First-principles data

When Ti2Li6B6F5 in #166 is calculated with PBE, the net moment is 0.00 μB/atom.